{"formula": "BeCsF3", "sg": "#19", "case": "(100) facet, 9.6 Å film", "xc": "sX-LDA", "electron affinity [eV]": 0.85}
{"formula": "As2Na2Th", "sg": "#164", "case": "(10-11) facet, 6.9 Å film", "xc": "HSE06", "electron affinity [eV]": 2.53}
{"formula": "Er2O2Se", "sg": "P-3m1", "case": "(11-20) surface, 3.7 Å film", "xc": "PBEsol", "electron affinity [eV]": 4.44}
{"formula": "FSeY", "sg": "#194", "case": "(10-10) facet, 10.5 Å film", "xc": "r2SCAN", "electron affinity [eV]": 4.14}
{"formula": "GeO3Sn", "sg": "#14", "case": "atomically thin sheet, 1 layer", "xc": "HSEsol+SOC", "electron affinity [eV]": 3.20}
{"formula": "AuBr4Tl", "sg": "#12", "case": "atomically thin sheet, 2 layers", "xc": "r2SCAN+rVV10", "electron affinity [eV]": 5.83}
{"formula": "MnTiF6", "sg": "Fm-3m", "case": "(001) surface, 15.8 Å film", "xc": "r2SCAN+rVV10", "electron affinity [eV]": 5.06}
{"formula": "IrBiS", "sg": "Pca21", "case": "(100) surface, 12.3 Å film", "xc": "rVV10", "electron affinity [eV]": 4.70}